The reaction Ru(EtCp)2 → Ru(EtCp)* + EtCp* (Ru(EtCp)2 = bis(ethylcyclopentadienyl)ruthenium) at a full inhibitor layer of aniline (bound by aniline → aniline*; 3.3 per nm²) on a-HfO$_{2}$ with 6.7 F/nm² (supercell area 1.19 nm², p$_{gas}$ = 10 Pa) was studied in transition-state theory on optB88-vdW//r²SCAN+rVV10 (remark: not checked against measurements; from a constrained structure, not a true saddle; one patch of a glass that a learned potential made; the slab has a lower form; with estimated vibrations), where its log10 k$_{fwd}$ (k$_{fwd}$ in s⁻¹, adsorbed reactant) at 250 °C equals -30.0.